Cu3 Sn1 [P6_3/mmc], antimony substitutional on copper, 1 out of 18; r²SCAN; density of states within about 0.4 eV of the Fermi level 0.271 states/eV per atom
Ni7 Pd1 [P4/mmm]; PET-OMat-S (machine-learned potential); bulk modulus 197 GPa
Ba1 Cu3 H2 O10 V2 [C2/m], neutral vacant copper site (2-fold site), 36-site supercell; TPSSh (remark: not the ground state; doubtful: the cells may be in different spin or electronic states, so their differences needn't come from the stated change); theoretical widest gap near the Fermi level 1.085 eV; net spin moment of the cell 5 μB; largest spin moment on one atom 0.850 μB
Sr2AsCl [R-3m], (11-20) surface, 4.5 Å film; HISS; ionization energy 4.01 eV
Cr1 Rh2 (0001) surface [P6_3/mmc], film thickness 6.4 Å; r2SCAN+rVV10; surface energy 1.89 J/m²
Ca1 Ga6 Pd4 [P-6m2]; OFR2; formation energy -0.59 eV per atom
La4Zn4Si3Ge [C2]; r²SCAN; density of states within about 0.4 eV of the Fermi level 0.512 states/eV per atom; highest zone-centre vibration of the computed cell 392.3 cm⁻¹; energy of mixing from LaZnSi and LaZnGe in the I-4m2 structure 0.498 meV/atom
N6 Nb1 Ti1 W4 [Pmm2], neutral vacant tungsten site (site 1 of 2), 48-site supercell; HSE06; density of states within about 0.4 eV of the Fermi level 0.240 states/eV per atom